First-principles data

r2SCAN run on MoW5Ir4Ni2 in Cm finished: average distance from Mo to its 12 nearest neighbors = 2.725 Å, average distance from W to its 12 nearest neighbors = 2.735 Å
r2SCAN run on Rh8W3Mo in Cm finished: average distance from Mo to its 12 nearest neighbors = 2.720 Å, average distance from W to its 12 nearest neighbors = 2.719 Å
r2SCAN run on MoWNi8 in P2/m finished: average distance from Mo to its 12 nearest neighbors = 2.614 Å, average distance from W to its 12 nearest neighbors = 2.611 Å
r2SCAN run on Co6MnMo in Amm2 (remark: doubtful) finished: average distance from Mo to its 12 nearest neighbors = 2.539 Å